| Compound | Symmetry | Case | Method | Remark | Result |
|---|---|---|---|---|---|
| Fe5Ga3Sn2 | Cmcm | - | DFT (PBE) | - | magnetization M 0.94 μB per atom |
| GeS | - | sheet, biaxial in-plane strain ε = +0.5% | DFT (PBE) | - | calculated bandgap energy 1.78 eV |
| SrSc2B2O7 | R32 | lattice parameters set to BaSc2B2O7 values | r2SCAN meta-GGA | doubtful | m_h* (harmonic average over directions) 5.315 m_e |
| KAgWCl6 | F-43m | - | SevenNet-0 (machine-learned potential) | - | cell volume per atom 26.4 Å3/atom |